Simulation summary

In5NP3As (No. 44) was studied in HISS+SOC, where its mean atomic volume equals 23 Å³/atom.